Computed values

AlW in P3m1, no. 156 by PBE → density of electronic states g(E) within roughly 0.2 eV on either side of the Fermi level 0.657 states/eV per atom
Cr2TiS4 in C2/m, no. 12 by PBEsol → density of electronic states g(E) within roughly 0.2 eV on either side of the Fermi level 0.517 states/eV per atom, near-E_F spin polarization 27.24 %, largest on-site spin moment 2.410 μB
Hf2Nb3N5 in R-3m, no. 166 by PBE → density of electronic states g(E) within roughly 0.2 eV on either side of the Fermi level 0.405 states/eV per atom
KLaV2O6 in P4/mmm by AM05+U → density of electronic states g(E) within roughly 0.2 eV on either side of the Fermi level 0.235 states/eV per atom, largest on-site spin moment 1.140 μB
RhAl4 in I4/m, no. 87, fixed CoAl4 cell by WC → density of electronic states g(E) within roughly 0.2 eV on either side of the Fermi level 0.318 states/eV per atom
LaYTi2O6 in P4/mmm by PBE → density of electronic states g(E) within roughly 0.2 eV on either side of the Fermi level 0.419 states/eV per atom
ordered Zn0.5Hg0.5Te in P4/mmm, no. 123 by PBEsol → density of electronic states g(E) within roughly 0.2 eV on either side of the Fermi level 0.413 states/eV per atom, average v_F 8.495 10⁵ m/s
SnHfSSe3 in Pm, no. 6 by r2SCAN+D3(BJ) (remark: doubtful) → density of electronic states g(E) within roughly 0.2 eV on either side of the Fermi level 0.079 states/eV per atom
TaInS2 in P-6m2 by PBE → density of electronic states g(E) within roughly 0.2 eV on either side of the Fermi level 0.368 states/eV per atom, average v_F 5.151 10⁵ m/s
B2 MgAu in Pm-3m, no. 221 by r2SCAN → density of electronic states g(E) within roughly 0.2 eV on either side of the Fermi level 0.258 states/eV per atom, average v_F 13.66 10⁵ m/s
ZrSnS4 in P-4m2, no. 115 by LDA (remark: doubtful) → density of electronic states g(E) within roughly 0.2 eV on either side of the Fermi level 0.128 states/eV per atom
TiTa3NbC5 in R3m, no. 160, under uniaxial strain of -2% in the [0001] direction by RPBE → density of electronic states g(E) within roughly 0.2 eV on either side of the Fermi level 0.281 states/eV per atom
SnCdSeTe in Pmn21, no. 31, fixed SnGeSeTe cell by LDA → density of electronic states g(E) within roughly 0.2 eV on either side of the Fermi level 0.088 states/eV per atom
Mn6RuPtC2 in P4/mmm, no. 123 by WC (remark: doubtful) → density of electronic states g(E) within roughly 0.2 eV on either side of the Fermi level 0.661 states/eV per atom, near-E_F spin polarization 10.00 %, largest on-site spin moment 2.611 μB
rutile vanadium dioxide in P42/mnm, no. 136 by r2SCAN → density of electronic states g(E) within roughly 0.2 eV on either side of the Fermi level 0.454 states/eV per atom, near-E_F spin polarization 100 %, largest on-site spin moment 0.888 μB
Cu3Se2 in Cmm2, no. 35, (001) biaxial strain, ε = -1.2% by PBE (remark: doubtful: it relaxed to a cell whose proportions differ from the given one's by over 8%) → density of electronic states g(E) within roughly 0.2 eV on either side of the Fermi level 0.843 states/eV per atom, total energy per atom referenced to zero strain 1.151 meV/atom, direction-averaged in-plane stress σ_ip (positive for tension) -0.806 GPa